DFT results

compound	system	method	remark	bond length d(Si-Cl) [Å]	d(Si–Si) [Å]	surface–adsorbate Si–O bond length [Å]
Si(100)-(2×1), with one Cl on each dimer atom	surface Si atom (bonded to Cl and 2 Si, and to O of the adsorbate; 1.9 Å below the adsorbate-free surface's top heavy atom; one of 2 alike) beside reacted N2O (split into N2 (with no bond to the surface) and O (on Si)), coverage 0.85 per nm²	r2SCAN+rVV10	other products may be lower	2.04	2.35	1.64